According to HSE06 hybrid DFT, monoclinic Gd<sub>5</sub>Tc<sub>2</sub>O<sub>12</sub> [C2/m] has a computed energy gap of 1.19 eV. According to r2SCAN meta-GGA, K2LaPuO4 [P2/m] has a computed energy gap of 0.98 eV. According to HSE06 hybrid DFT, monoclinic C<sub>14</sub>H<sub>10</sub>CuN<sub>6</sub>O<sub>4</sub> [Cc] has a computed energy gap of 3.91 eV. According to HSE06 hybrid DFT, monoclinic Y<sub>4</sub>Se<sub>3</sub>S<sub>2</sub> [C2/m] has a computed energy gap of 0.00 eV. At the HSE06 hybrid DFT level, monoclinic Ra<sub>2</sub>AcTaO<sub>6</sub> [C2/m] shows a computed energy gap of 5.00 eV. According to r2SCAN meta-GGA, orthorhombic Rh<sub>2</sub>Zn<sub>5</sub>Ga [Pbam] has a computed energy gap of 0.00 eV. According to r²SCAN+U, MnPd2F8 [C2/c] has a computed energy gap of 0.62 eV. At the r2SCAN meta-GGA level, triclinic CoTi<sub>5</sub>Se<sub>10</sub> [P-1] shows a computed energy gap of 0.00 eV.